Computed values

According to rVV10, ordered HfSe₁.₅Te₀.₅ (Cm, #8) (P = 8 GPa) has a volume per atom of 23 Å³ per atom.